Simulation summary

1. bare Ru(0001) surface, C atom (bonded to 2 H, C and Si) of intact adsorbed Si(nPr)(OMe)3, coverage 0.63 per nm²: r²SCAN+rVV10 C-H bond length (min) 1.10 Å, largest bond length d(C–H) 1.11 Å, carbon–carbon bond length 1.53 Å, internuclear distance of the carbon-silicon bond 1.84 Å, perpendicular height above the outermost heavy atom of the adsorbate-free substrate 3.3 Å